Simulation summary

crystal	space group	system	method	result
AlFeP2S6	-	2D slab	DFT (PBEsol)	conduction band minimum below the vacuum level 4.4 eV
SrMoO3	Pm-3m	at 20 GPa	WC	V/N 11 Å3/atom